## α-alumina, La at the Al position next to a native O interstitial (La(Al)–O(i)), charge -2, atom: Al with 6 O at 1.86 to 1.92 Å, 3.3 Å from the defect
PBEsol ΔSCF on r2SCAN geometries results
remark: such values missed their lab check, which had only other elements
core-level Al 2p binding-energy shift (relative to the perfect crystal): -0.93 eV